Computed values

[PBEsol] WCu (space group P6_3/mmc, No. 194): formation energy = 1.17 eV per atom